Calculated properties

Calculations on Sc₆ZnP₂S₃ (#12) with r2SCAN yield a Drude plasma energy ħΩ_p of 2.46 eV, a root mean square (RMS) electron velocity on the Fermi surface of 3.48 ×10⁵ m/s, a resistivity–mean free path product (ρλ) of 31.5 ×10⁻¹⁶ Ω m², a minimum unscreened plasma frequency of 2.17 eV, a largest principal value of ω_p of 2.65 eV and a resistivity scaling figure of merit ρλ for the best axis of 27.3 ×10⁻¹⁶ Ω m².